Calculated properties

Pm-3m MgAu(111) on top of I41/a BaWO4(001)
functional: r2SCAN+rVV10
shortest distance across the interface: 1.96 Å
interface dipole (ID): 0.548 eV

Fm-3m Rh2P(111) on top of C2/c GdNbO4(110), lattice match 3
functional: r2SCAN+rVV10
shortest distance across the interface: 2.17 Å
interface dipole (ID): 1.39 eV

Im-3m W(110) on top of Fm-3m K2O(110), lattice match 2
functional: r2SCAN+rVV10
shortest distance across the interface: 1.88 Å
interface dipole (ID): 4.91 eV

Fm-3m Ir2P(100) on R-3m Ba3V2O8(01-12), fit 2
functional: r2SCAN+rVV10
shortest distance across the interface: 2.05 Å
interface dipole (ID): 2.07 eV

Fm-3m Au(110) on top of Pbcn CaB2O4(001)
functional: r2SCAN+rVV10
shortest distance across the interface: 2.48 Å
interface dipole (ID): 1.05 eV

P-3m1 Sb2Te(0001) on top of R-3m RbPrSe2(0001)
functional: r2SCAN+rVV10
shortest distance across the interface: 3.81 Å
interface dipole (ID): 2.41 eV

Fm-3m Rh(110) on top of F-43m CdTe(110)
functional: r2SCAN+rVV10
shortest distance across the interface: 2.63 Å
interface dipole (ID): 0.265 eV

Cmcm Fe3Al2Si4(010) on F-43m InAs(110)
functional: r2SCAN+rVV10
shortest distance across the interface: 2.39 Å
interface dipole (ID): -0.149 eV